First-principles data

GeAsTe3 in P-31m, holes by HSE06 with spin–orbit coupling => Seebeck coefficient S at T = 900 K and doping concentration 1e+18 cm⁻³ -56 uV/K, Seebeck coefficient S at T = 900 K and doping concentration 1e+19 cm⁻³ 370 uV/K, Seebeck coefficient S at T = 900 K and doping concentration 1e+20 cm⁻³ 259 uV/K, Seebeck coefficient S at T = 900 K and doping concentration 1e+21 cm⁻³ 86 uV/K
ZnIn2Te4 in I-4, at 600 K by r²SCAN+rVV10 => lattice thermal conductivity along the a axis within a single 100 nm grain 1.2 W m⁻¹ K⁻¹, lattice thermal conductivity κ$_L$ of an individual 100 nm crystallite along the b axis 1.2 W m⁻¹ K⁻¹, grain-interior phonon thermal conductivity parallel to c at 100 nm grain size 1.1 W m⁻¹ K⁻¹
leiteite zinc metaarsenite by r²SCAN+rVV10 => √⟨u_a²⟩ of O at 298 K 0.117 Å, rms vibrational amplitude of O in the b direction at 298 K 0.119 Å, u$_{rms}$,∥c(O, 298 K) 0.129 Å
Co$_{10}$Ge$_3$O$_{16}$ in R$\bar{3}$m, evaluated at temperature T = 300 K by r²SCAN+U => lattice thermal conductivity κ$_L$ in the a direction 9.7 W m⁻¹ K⁻¹, κ$_L$ along b 9.7 W m⁻¹ K⁻¹, lattice thermal conductivity along the c axis 10 W m⁻¹ K⁻¹
PbTi(PO4)2 in C2/c, electrons by HSE06 with spin–orbit coupling => Seebeck coefficient S at T = 600 K and doping concentration 1e+18 cm⁻³ -776 uV/K, Seebeck coefficient S at T = 600 K and doping concentration 1e+19 cm⁻³ -577 uV/K, Seebeck coefficient S at T = 600 K and doping concentration 1e+20 cm⁻³ -379 uV/K, Seebeck coefficient S at T = 600 K and doping concentration 1e+21 cm⁻³ -181 uV/K
BaLaCuSe$_2$S in Cmcm by r²SCAN+rVV10 => minimum Cu–Se interatomic distance 2.46 Å, minimum Cu–S interatomic distance 2.48 Å, minimum La–S interatomic distance 2.84 Å, minimum Ba–S interatomic distance 3.18 Å
Ge2SiSe4 in P21/c, at 300 K by r²SCAN+rVV10 => phononic part of the thermal conductivity 0.75 W m⁻¹ K⁻¹, lattice thermal conductivity without isotope scattering 0.76 W m⁻¹ K⁻¹, κ$_{ph}$ with boundary scattering for 100 nm grains 0.61 W m⁻¹ K⁻¹, lattice heat diffusivity 0.50 mm²/s, isochoric heat capacity per unit volume 1.50 MJ/(m³ K), specific-heat-weighted anharmonic phonon linewidth in percent of frequency 4.3
CdBeO$_2$ in Pna2$_1$ by r²SCAN => largest component of the Pockels tensor 2.18 pm/V, maximum n³r 19.0 pm/V, highest n³r normalized by the relative permittivity in the field direction 1.74 pm/V